Computed values

When an In atom (with a share of the trapped electrons; neighbours O at 2.14, 2.14, 2.20 and 2.31 Å; nearest metal Ga at 2.78 Å; 1.9 Å from the defect) at an O vacancy (charge 0; the missing O was bonded to 1 In, 1 Ga and 1 Zn; nearest metals Ga at 1.5 Å, In at 1.9 Å, Zn at 2.2 Å, Ga at 3.3 Å and Ga at 3.4 Å) in a-InGaZnO4 at a low density of 4.75 g/cm³ is calculated with DFT-r2SCAN (remark: not checked against measurements; a learned potential made the glass; with the core hole its sign may differ), the In 1s binding energy shift in the initial-state approximation, relative to the In mean in the pristine film is -0.37 eV and the ΔEB(In 1s, initial state) with respect to the same site in the defect-free cell is 0.35 eV.